Computed values

1. Na6IF12 (R-3): r²SCAN mean Bader charge (Na) 0.90 e, mean Bader charge (I) 3.42 e, mean Bader charge (F) -0.73 e
2. CaLaNiFeO6 (Pc): r2SCAN+U states at the Fermi level 0.035 per eV per atom
3. Sr-Ca-Pt compound Sr2CaPt2 (Immm): r²SCAN reflectance (450 nm) 36 %, reflectance (550 nm) 41 %, reflectance (633 nm) 49 %, reflectance (650 nm) 49 %
4. Zr-Fe-Co compound Zr3Fe2Co (Cmmm): r²SCAN mean Bader basin volume (Zr) 14.5 Å³, mean Bader basin volume (Fe) 18.2 Å³, mean Bader basin volume (Co) 18.4 Å³
5. La4AgSnO (lanthanum silver tin oxide) (Cmcm): r²SCAN volume 29 Å³/atom
6. Hg3(AsO4)Br (P213): r²SCAN mean Bader charge (Hg) 0.79 e, mean Bader charge (As) 2.78 e, mean Bader charge (O) -1.16 e, mean Bader charge (Br) -0.50 e
7. C12H12Cl2CuN4O10 (P-1): HSE computed band gap 4.2 eV
8. C5H6BrNO4S (P21/c): r2SCAN + SOC valence spin splitting 0.00 meV, valence spin splitting coefficient α 0.00 eV Å, conduction spin splitting 0.00 meV, conduction spin splitting coefficient α 0.00 eV Å